Computed values

| Formula | Space group | Method | Remark | Result |
|---|---|---|---|---|
| monoclinic TlAgMoO5 | C2/c | r²SCAN | - | quadrupole coupling size (Mo) 1.21 MHz; highest NQR line (Mo) 0.354 MHz |
| HfFeGe | I4/mmm | r²SCAN | - | unscreened plasma energy of free electrons 3.93 eV; least unscreened plasma energy over polarisations 3.87 eV; lowest plasmon 18.30 eV; sunlight absorbed by an opaque piece 47 %; daylight through a 10 nm film 29 %; width of hyperbolic range 0.00 eV |
| tetragonal Rb4InSbBr12 | P4/mmm | r2SCAN+rVV10 | - | energy above hull 0.0 meV/atom; cohesive energy 2.81 eV/atom; density 4.30 g/cm³; formation energy with spin-orbit coupling -1.328 eV/atom |
| cubic Rh2FeAl | Fm-3m | r²SCAN | - | plasma frequency 4.49 eV; rms Fermi velocity 3.08 ×10⁵ m/s; resistivity times mean free path 14.5 ×10⁻¹⁶ Ω m²; spin polarisation of current 82 % |
| tetragonal Ca2(HF)2(AsF6)(HF2)2F | P4_322 | r²SCAN | - | mean Bader charge (Ca) 1.74 e; mean Bader charge (As) 3.30 e; mean Bader charge (H) 0.75 e; mean Bader charge (F) -0.75 e |
| orthorhombic Ho6Co2Al | Immm | r²SCAN | - | states at the Fermi level per eV per atom of its element (Ho 5d) 0.60; states at the Fermi level per eV per atom of its element (Co 3d) 0.46; states at the Fermi level per eV per atom of its element (Al 3p) 0.29 |
| tetragonal Rb4Mg3Br10 | I4/mmm | r2SCAN+rVV10 shifted to the HSE06 gap | - | refractive index at long wavelengths 1.76; electronic permittivity 3.08; refractive index at 589 nm 1.79; birefringence at long wavelengths 0.001; birefringence at 589 nm 0.002; Abbe number 35 |
| RbPb2P5O15 | Pc | r²SCAN | - | electron density of states mass 1.2 m_e; effective density of conduction states at 300 K 3.5e+19 per cm³; distance to the next conduction band 0.53 eV; hole mass 3.8 m_e; hole density of states mass 4.4 m_e; effective density of valence states at 300 K 2.3e+20 per cm³ |
| tetragonal La3Y4Ag | P4/mmm | r²SCAN | metallic, and in good metals electrons carry most of the heat | bulk over shear modulus 1.43; longitudinal sound speed 3.62 km/s; transverse sound speed 2.18 km/s; mean sound speed 2.41 km/s; Debye temperature 224 K; minimum lattice thermal conductivity 0.43 W/(m K) |
| monoclinic CoPtCrO6 | C2/c | r2SCAN+U | - | electrons per atom (filled shells, O 2p) 4.8; band centre from the Fermi level (filled shells, O 2p) -3.82 eV |
| hexagonal Sc3Zr | P-6m2 | r²SCAN | - | colour CIELAB (L*) 80; colour CIELAB (a*) 1; colour CIELAB (b*) -2; colour CIELAB (C*) 2 |
| Cd2SnSiAs4 | I-42m | r2SCAN+rVV10 | - | electrons per atom (filled shells, As 4s) 1.7; band centre from the Fermi level (filled shells, As 4s) -11.07 eV; electrons per atom (filled shells, As 4p) 4.0; band centre from the Fermi level (filled shells, As 4p) -2.91 eV |
| layered LiRhO2 | - | r²SCAN | - | field gradient Vzz (Li) 0.089 ×10²¹ V/m²; field gradient's asymmetry (Li) 0.00; quadrupole coupling size (Li) 0.086 MHz; highest NQR line (Li) 0.043 MHz; field gradient Vzz (Rh) 0.68 ×10²¹ V/m²; field gradient's asymmetry (Rh) 0.00 |
| orthorhombic YMg2Co | Cmcm | r²SCAN | - | states at the Fermi level 0.42 per eV per atom |
| layered double perovskite Cs4CdSb2Cl12 | - | r2SCAN+rVV10 | - | electrons per atom (filled shells, Cs 5p) 6.0; band centre from the valence band top (filled shells, Cs 5p) -7.19 eV; electrons per atom (filled shells, Cd 4d) 10; band centre from the valence band top (filled shells, Cd 4d) -7.58 eV; electrons per atom (filled shells, Sb 5s) 1.9; band centre from the valence band top (filled shells, Sb 5s) -7.30 eV |
| tetragonal Ca2RuPtN | P4/mmm | r²SCAN | - | mean Bader charge (Ca) 1.40 e; mean Bader charge (Ru) 0.06 e; mean Bader charge (Pt) -1.44 e; mean Bader charge (N) -1.42 e |
| tetragonal La2RuAu3Al4 | P-4m2 | r²SCAN | - | elastic constant (C11) 181 GPa; elastic constant (C12) 71.9 GPa; elastic constant (C13) 82.1 GPa; elastic constant (C33) 152 GPa; elastic constant (C44) 55.8 GPa; elastic constant (C66) 51.1 GPa |
| trigonal La3N2Se | P-3m1 | r²SCAN | - | electrons per atom (filled shells, Se 4p) 4.5; band centre from the Fermi level (filled shells, Se 4p) -3.65 eV |
| trigonal Ba3SrTc2N6 | P-3m1 | r²SCAN | - | mean Bader basin volume (Ba) 27.6 Å³; mean Bader basin volume (Sr) 16.9 Å³; mean Bader basin volume (Tc) 21.8 Å³; mean Bader basin volume (N) 19.0 Å³ |
| rhombohedral NiGaGe | R-3m | r²SCAN | - | electrons per atom (filled shells, Ni 3d) 8.9; band centre from the Fermi level (filled shells, Ni 3d) -2.47 eV; electrons per atom (filled shells, Ga 4s) 1.1; band centre from the Fermi level (filled shells, Ga 4s) -6.91 eV; electrons per atom (filled shells, Ga 4p) 2.1; band centre from the Fermi level (filled shells, Ga 4p) -4.25 eV |
| monoclinic KPt3AlO8 | Cm | r²SCAN | - | quadrupole coupling size (Al) 3.93 MHz; highest NQR line (Al) 1.10 MHz |
| tetragonal MoRh8 | I4/mmm | r²SCAN | - | elastic constant (C11) 517 GPa; elastic constant (C12) 122 GPa; elastic constant (C13) 207 GPa; elastic constant (C33) 442 GPa; elastic constant (C44) 202 GPa; elastic constant (C66) 117 GPa |
| monoclinic NaMo3O8 | C2/m | r2SCAN+U | - | distance to the next valence band of its spin 0.12 eV |
| tetragonal Cu2AuAl | I-4m2 | r²SCAN | - | shear modulus 41.3 GPa; Young's modulus 114 GPa; Poisson ratio 0.38; density 10.7 g/cm³; hydrostatic bulk modulus 155 GPa; universal anisotropy index 2.5 |
| orthorhombic Sr3Ag4Ge4 | Immm | r²SCAN | - | elastic constant (C11) 80.1 GPa; elastic constant (C12) 26.5 GPa; elastic constant (C13) 41.5 GPa; elastic constant (C22) 113 GPa; elastic constant (C23) 50.6 GPa; elastic constant (C33) 101 GPa |
| cubic K2LiVF6 | Fm-3m | r2SCAN+U | - | nearest neighbours (V–F) 1.94 Å; nearest neighbours (Li–F) 2.05 Å; nearest neighbours (K–F) 2.83 Å |
| tetragonal RhIrPt2 | P4/nmm | r²SCAN | - | colour CIELAB (L*) 91; colour CIELAB (a*) -1; colour CIELAB (b*) 2; colour CIELAB (C*) 2 |
| hexagonal Ca3Ni8In4 | P6_3mc | r²SCAN | - | states at the Fermi level 0.66 per eV per atom |
| triclinic C20H28N2O10 | P-1 | r2SCAN+rVV10 | - | mean Bader basin volume (C) 8.7 Å³; mean Bader basin volume (H) 4.5 Å³; mean Bader basin volume (O) 17.1 Å³; mean Bader basin volume (N) 16.0 Å³ |
| Tl3Cu2CdF9 | C2 | r2SCAN+U | - | volume 15.0 Å³/atom |
| rhombohedral CaMgAg4Zn2 | R-3m | r²SCAN | - | colour CIELAB (L*) 94; colour CIELAB (a*) -7; colour CIELAB (b*) 24; colour CIELAB (C*) 25 |
| cubic AuPF6 | Fm-3m | r²SCAN | elastically unstable | density 4.02 g/cm³ |